First-principles data

| formula | case | theory | remark | E$_{TS}$ relative to the gas-phase reactant [eV] |
|---|---|---|---|---|
| H loss from adsorbed H$_2$O to give OH* and H* on Mo(110) after preadsorption of 2.3 C5H5 per nm² | 1.75 nm² cell | RPBE//rev-vdW-DF2 | any barrier to entering the layer is left out | 0.44 |
| the reaction BH3* → BH2* + H* on Ru(0001) precovered with 2.5 acac per nm² | 1.59 nm² cell, acac: acetylacetonate | r2SCAN+rVV10//rev-vdW-DF2 | the same calculation in rev-vdW-DF2 missed its lab check on clean surfaces' barriers; any barrier to entering the layer is left out; the top lies below the separated reactants or products | -2.79 |